Computed values

DFT-r2SCAN predicts that C on Si's site near the interface of nitrided SiO2 on the polar faces of 4H-SiC (1.9 Å into the amorphous SiO2 from interface 2, the C face, (000-1), of 4H-SiC against nitrided SiO2, at a site bonded to 4 O) (remark: one site in one model; one charge is only metastable; the same calculation in HSE06 missed its lab check) has an ε(+2/+1) − E_VBM, 4H-SiC of -0.16 eV.

binary-encounter-Bethe (BEB) theory on Hartree-Fock orbitals with an ωB97M-V threshold predicts that gaseous GaH2(OSiMe3) (name: dihydrido(trimethylsiloxo)gallium) (remark: this method missed its lab check) has a maximum total electron-impact ionization cross section of 16.9 Å².

B3LYP-D4/C-PCM gives the fourth transition state in the aqueous cleavage of the Si-O bond of SiF3-OTi(OH)3 (a cluster model of a silicate of Ti) by HF (3 further explicit waters, etchant at 1 mol/L, associative path; at this point: H transfer) a Si–O_LG distance (LG: leaving group) of 1.855 Å and an abs(ν_imag) of 528 1/cm.

DFT-PBEsol predicts that polar orthorhombic HfO2 with Ce substituting for 12.5% of the cations ((001) film at -2% biaxial strain, one quasi-random Hf28Ce4O64 cell, single domain, axis 1 the long one and 3 along the polarization as counted from fluorite) (remark: not checked against measurements) has a piezoelectric coefficient e33 of -0.82 C/m2, a piezoelectric coefficient e31 of -0.68 C/m2, a piezoelectric coefficient e32 of -1.28 C/m2, a piezoelectric coefficient e15 of 0.06 C/m2 and a piezoelectric coefficient e24 of 0.81 C/m2.

PW6B95-D3(BJ)//ωB97X-D3(BJ) gives the gas-phase ligand exchange TiF4 + GeH4 → TiHF3 + GeH3F (remark: not checked against measurements; the saddle lies below the separated products) an enthalpy of activation at 298 K (singlet pathway, from separated reactants) of 132.7 kJ/mol.

r2SCAN+rVV10 predicts that the reaction S-S + H2O → S-OH + H-S of one molecule with one S-S bond in amorphous GeS2 network (at one 2.06 Å bond picked for a low transition state, with the attacked S bonded to 1 S and 1 Ge, and the leaving S to 1 S and 1 Ge at an angle of 100° to the bond) (remark: this method missed its lab check on reaction energies; a learned potential made the glass) has a Gibbs free energy of reaction at 25 °C with each gas at 1 bar of 1.28 eV, a Gibbs free energy of reaction at 400 °C with each gas at 1 bar of 1.81 eV and a Gibbs free energy of reaction at 900 °C with each gas at 1 bar of 2.47 eV.

r2SCAN+rVV10//rev-vdW-DF2 predicts that Ir(cod)Cp adsorbed on Ir(100) (cod: 1,5-cyclooctadiene) (remark: the same calculation in rev-vdW-DF2 missed its lab check) has a formation energy (against Ir(cod)Cp(g)) of -2.21 eV and an energy of formation from Ir(s), CH4(g) and H2(g) of 13.84 eV.

LAK on r2SCAN geometries gives P-4m2 GaAlAs2 with 6.8×10²⁰ C atoms/cm³ occupying 6.25% of the Al positions (ordered alloy, periodic array of neutral dopants, at the undoped r2SCAN lattice, no spin-orbit coupling) (remark: not checked against measurements) a ratio of doped to pristine conduction band velocity where EF would lie with one electron per dopant, corrected for the array's zone folding of 0.88, a conduction-band spectral weight after unfolding, at the energy one electron per impurity atom would reach of 79 %, a C character of the conduction band at the Fermi level corresponding to one electron per dopant of 5.6 % and a projected weight of the undoped conduction band on the atom to be replaced, at the level one electron per dopant would reach of 1.0 %.